{"formula": "Sr2Pd4P3", "sg": "I-4m2", "case": "(100) surface, 4.2 Å film", "xc": "HSE06", "theoretical energy band gap [eV]": 0.0}